Simulation summary

ScKP2O7 (space group P312) was studied in r2SCAN, of the electrons alone, where its refractive index equals 1.651 and its birefringence equals 0.015.